Within PET-OMat-S (machine-learned potential), CaYZn2Ge2 (#164) (cell parameters taken from CaYCu2Ge2) is found to have a lowest zone-centre optic mode frequency (negative when imaginary) of 48.14 cm⁻¹.

Within DFT-PBEsol, Sc2TeSe (P-6m2) is found to have a lowest zone-centre optic mode frequency (negative when imaginary) of 136.0 cm⁻¹, a ρ$_{ab}$ (phonon-limited, 300 K) of 50.21 micro-ohm cm, a phonon-limited electrical resistivity ρ$_{c}$ at 300 K of 38.75 micro-ohm cm, a λ$_{e}$-ph of 0.315 and a conduction-electron mean free path at 300 K of 4.818 nm.

Within EAM (force field), NiCu3Ag2 (P-3m1) is found to have a lowest zone-centre optic mode frequency (negative when imaginary) of 42.51 cm⁻¹.

Within rVV10, In$_{2}$Se$_{2}$BrI (Cm, #8) (remark: doubtful: it relaxed to a cell whose proportions differ from the given one's by over 8%) is found to have a lowest zone-centre optic mode frequency (negative when imaginary) of 21.01 cm⁻¹.

Within DFT-PBEsol, Al$_{4}$Ga$_{3}$InLa$_{2}$ (Amm2, #38) (-1.6% uniaxial strain along [001]) is found to have a lowest zone-centre optic mode frequency (negative when imaginary) of 68.03 cm⁻¹.

Within vdW-DF2, tantalum monophosphide (I4$_{1}$md, #109) (-1.2% uniaxial strain along [001]) is found to have a lowest zone-centre optic mode frequency (negative when imaginary) of 126.3 cm⁻¹.

Within DFT (LDA), GaIn$_{2}$NAs$_{2}$ (P3m1, #156) is found to have a lowest zone-centre optic mode frequency (negative when imaginary) of 37.50 cm⁻¹.

Within rev-vdW-DF2, palladium(IV) oxide (P-3m1, #164) is found to have a lowest zone-centre optic mode frequency (negative when imaginary) of 481.2 cm⁻¹, a directionally averaged lattice thermal conductivity κ$_{L}$ at 300 K of 186.5 W/(m K), a basal-plane (⊥ c) lattice thermal conductivity at T = 300 K of 277.5 W/(m K) and a directionally averaged lattice thermal conductivity at 300 K without isotope scattering of 226.3 W/(m K).

PdSiS$_{3}$ (C2/m, #12) (-2.25% uniaxial strain along [010], other dimensions held) was studied in rVV10, where its lowest zone-centre optic mode frequency (negative when imaginary) equals 54.69 cm⁻¹.

Within DFT-PBEsol, AlGaSrS$_{4}$ (P4/nbm, #125) is found to have a lowest zone-centre optic mode frequency (negative when imaginary) of 58.11 cm⁻¹, a mean high-frequency relative permittivity of 5.210, a directionally averaged lattice thermal conductivity κ$_{L}$ at 300 K of 3.743 W/(m K), a basal-plane (⊥ c) lattice thermal conductivity at T = 300 K of 2.393 W/(m K), a κ$_{L}$ along the c axis at 300 K of 6.441 W/(m K) and a directionally averaged lattice thermal conductivity at 300 K without isotope scattering of 3.766 W/(m K).

Within DFT (r2SCAN), BaYSe2F (P4/mmm) is found to have a lowest zone-centre optic mode frequency (negative when imaginary) of 47.05 cm⁻¹, a directionally averaged lattice thermal conductivity κ$_{L}$ at 300 K of 2.021 W/(m K), a basal-plane (⊥ c) lattice thermal conductivity at T = 300 K of 1.853 W/(m K), a κ$_{L}$ along the c axis at 300 K of 2.357 W/(m K) and a directionally averaged lattice thermal conductivity at 300 K without isotope scattering of 2.036 W/(m K).

Within PET-MAD-S 1.6+D3(BJ) (machine-learned potential), NaIBr$_{6}$ (R-3, #148) is found to have a lowest zone-centre optic mode frequency (negative when imaginary) of 43.58 cm⁻¹.

Within DFT (r2SCAN), PbMnO$_{3}$ (R-3, #148) is found to have a lowest zone-centre optic mode frequency (negative when imaginary) of 85.44 cm⁻¹.

Within DFT-PBEsol, Ag2Al (C2/m) is found to have a lowest zone-centre optic mode frequency (negative when imaginary) of 66.39 cm⁻¹.

Al$_{2}$PSb (R3m, #160) (+2.25% uniaxial strain along [0001], other dimensions held) was studied in hybrid DFT (HSE06), where its lowest zone-centre optic mode frequency (negative when imaginary) equals 49.68 cm⁻¹.

Within DFT (r2SCAN), Zn$_{2}$Cd$_{2}$MgS$_{5}$ (Imm2, #44) (+1% biaxial strain in the (001) plane, other dimensions held) is found to have a lowest zone-centre optic mode frequency (negative when imaginary) of 45.46 cm⁻¹.

Within hybrid DFT (HSE06), Ruddlesden-Popper dibarium stannate (I4/mmm, #139) (+1.5% shear strain between [001] and [100]) is found to have a lowest zone-centre optic mode frequency (negative when imaginary) of 87.29 cm⁻¹.

Al$_{6}$SbAs$_{5}$ (Cm, #8) (on the lattice of Ga6SbAs5) was studied in PET-MAD-S 1.6 (machine-learned potential), where its lowest zone-centre optic mode frequency (negative when imaginary) equals 42.59 cm⁻¹.

RuNiMgGa (F-43m) was studied in rVV10, where its lowest zone-centre optic mode frequency (negative when imaginary) equals 177.1 cm⁻¹.

Within DFT (r2SCAN), GaAl2As3 (I-4m2) is found to have a lowest zone-centre optic mode frequency (negative when imaginary) of 78.93 cm⁻¹, a directionally averaged lattice thermal conductivity κ$_{L}$ at 300 K of 45.26 W/(m K), a basal-plane (⊥ c) lattice thermal conductivity at T = 300 K of 49.68 W/(m K) and a directionally averaged lattice thermal conductivity at 300 K without isotope scattering of 45.91 W/(m K).

Within DFT (r2SCAN), Li$_{2}$SrGeS$_{2}$Se$_{2}$ (C2, #5) is found to have a lowest zone-centre optic mode frequency (negative when imaginary) of 86.55 cm⁻¹.

Within DFT (LDA), Au$_{5}$Sc (F-43m, #216) is found to have a lowest zone-centre optic mode frequency (negative when imaginary) of -45.90 cm⁻¹.

VMo$_{3}$ (Cmcm, #63) was studied in DFT-PBEsol, where its lowest zone-centre optic mode frequency (negative when imaginary) equals 151.6 cm⁻¹, its λ$_{e}$-ph equals 0.263 and its conduction-electron mean free path at 300 K equals 16.11 nm.

Within PET-OMAD-S (machine-learned potential), carborundum (P3m1, #156) (-1.5% biaxial strain in the (11-20) plane) is found to have a lowest zone-centre optic mode frequency (negative when imaginary) of 159.0 cm⁻¹.